Simulation summary

1. cubic Y2O3, yttrium–oxygen divacancy, ground-state structure at each charge state q: HSE (remark: the supercell may bias an open shell's anisotropy; not checked against measurements) formation enthalpy change ΔH_f of the defect (q = -2, E_F = E_VBM) at -1.5% hydrostatic volumetric strain 133 meV, formation enthalpy change ΔH_f of the defect (q = -2, E_F = E_VBM) at +1.5% hydrostatic volumetric strain -151 meV, change in defect formation energy at -2% biaxial strain in the (001) plane, most favorable orientation, charge state -2, Fermi level at the VBM 21 meV, change in defect formation energy at +2% biaxial strain in the (001) plane, most favorable orientation, charge state -2, Fermi level at the VBM -410 meV, change in defect formation energy at -1% strain under uniaxial stress along [110] for charge state -2, most favorable orientation, Fermi level at the VBM -26 meV, change in defect formation energy at +1% strain under uniaxial stress along [110] for charge state -2, most favorable orientation, Fermi level at the VBM -106 meV
2. an O vacancy near the interface of HfO2/SiO2 on Si0.75Ge0.25(001) strained to Si, 0.3 Å into the Si0.75Ge0.25 from interface 1, the upper (001) face of Si0.75Ge0.25 against SiO2, total charge 0, reaction: Si-Si + H2O → Si-OH + H-Si: r²SCAN (remark: one path at one site in one model; not checked against measurements) IS energy referenced to the separated reactants, neutral site and gas-phase H2O -1.64 eV, transition-state energy, E_TS, with the bare neutral site and H2O in the gas phase as the energy zero 1.56 eV, final-state energy relative to the isolated neutral site and gas-phase H2O -0.11 eV
3. CHC(CH)O adsorbed on the Ru(10-15) surface: RPBE//rev-vdW-DF2 (remark: the same calculation in rev-vdW-DF2 missed its lab check) formation energy taking CH4(g), H2O(g) and H2(g) as reference states 4.30 eV
4. gas-phase reaction Al(N(CH3)2)2(Me-amd) → Al(CH3NC(CH2)NCH3)(N(CH3)2) + HN(CH3)2, Me-amd: N,N'-dimethylacetamidinate: CCSD(T)//PBE0-D3(BJ) (remark: the same calculation in ωB97M-V missed its lab check on main-group barriers; the saddle lies below the separated products) ΔH‡(298 K), single step 170.0 kJ/mol
5. C2H6(a) → 2 CH3(a) over the Hf/N-terminated HfN(100) facet: optB88-vdW//rev-vdW-DF2 (remark: the same calculation in rev-vdW-DF2 missed its lab check; the program warned about an electronic state) intrinsic activation energy of the surface step, from the adsorbed reactant 2.18 eV, transition-state energy referenced to the vapor-phase reactant 1.82 eV
6. otherwise clean GaAs(001)-c(4×4)α, reaction AsH3(g) + CH3* → AsH2* + CH4(g) (exchange with a surface group; the molecule's H atom bonds to the surface group's C atom, and the rest of the molecule stays on the surface) at a surface Ga atom, a neighbouring As bears H, the dimer is the middle one of its block, 1.28 nm² cell: transition-state theory on rev-vdW-DF2//r²SCAN+rVV10 (remark: not checked against measurements) log10 of the gas-surface reaction rate in s⁻¹ per free site at a reactant gas pressure of 1 Torr and 400 °C -4.9, log10 of the gas-surface reaction rate in s⁻¹ per free site at a reactant gas pressure of 1 Torr and 550 °C -3.6, log10 of the gas-surface reaction rate in s⁻¹ per free site at a reactant gas pressure of 1 Torr and 700 °C -2.7, log10[k(400 °C)/s⁻¹], starting from the adsorbed state 2.4, log10[k(550 °C)/s⁻¹], starting from the adsorbed state 4.1, log10[k(700 °C)/s⁻¹], starting from the adsorbed state 5.4
7. CNH2* dissociation to CNH* + H* at the (111) surface of copper: rev-vdW-DF2 r(N···H) of the scissile bond in the transition structure 1.45 Å, rigid-slab imaginary frequency at the first-order saddle point, given as a positive number 1444 1/cm, net Bader charge of the adsorbate at the transition state -0.45 e, zero-point energy contribution to the forward activation barrier -0.23 eV
8. O3 adsorbed on the bare (111) facet of Ir, non-dissociative adsorption, θ = 0.98 nm⁻²: r²SCAN+rVV10 (remark: this method missed its lab check; at best metastable, as a reacted form is lower in r2SCAN+rVV10) binding energy to the surface (negative if bound) -2.91 eV
9. fcc Ir(111) / one sheet of 2H-TaS2 / fcc Ir(111) junction, listed from the bottom up, matched at 13:9:13 surface cells, strained by up to 1%, each crystal's close-packed rows turned from the last one's by 14° then 14°, the two leads twinned, taking the sheet's zigzag rows: r²SCAN+rVV10 (remark: an idealized interface) interlayer spacing (between the lower Ir and the 2H-TaS2) 2.27 Å, shortest Ir-S distance (between the lower Ir and the 2H-TaS2) 2.33 Å, shortest Ir-Ta distance (between the lower Ir and the 2H-TaS2) 3.81 Å
10. step from cyclo[C(CH2CH3)CHCH(O)CHCHCH]* and O* (initial state) to cyclo[C(CHCH3)CHCH(O)CHCHCH]* and OH* (final state) on the Mo(111) facet: r²SCAN+rVV10//rev-vdW-DF2 (remark: not checked against measurements) energy change of the surface reaction, each species adsorbed on its own 0.18 eV
11. reaction AlH3(N(CH3)3)* → AlH2(N(CH3)3)* + H* on Al/Sc-terminated Al3Sc(111) precovered with 6.9 Cl per nm², simulation cell of 1.16 nm² in the surface plane: rev-vdW-DF2 (remark: this method missed its lab check on clean surfaces' barriers; an adsorbed state may be short-lived; it may split as it lands) intrinsic activation energy of the surface step, from the adsorbed reactant 0.25 eV
12. gaseous MoO2Cl2(NMe3)⁺, doublet, in loosely held pieces, cation of: dichlorodioxo(trimethylamine)molybdenum: ωB97X-D3(BJ) maximum Hirshfeld atomic spin population for O 0.01, Hirshfeld spin population on each Cl atom 0.00